GeSSc<sub>2</sub>(10-14) slab (R-3m, no. 166) by r²SCAN -> WF 4.02 eV
defect chalcopyrite Ga<sub>2</sub>S<sub>4</sub>Zn(100) slab by r2SCAN+rVV10 -> ionization potential 6.52 eV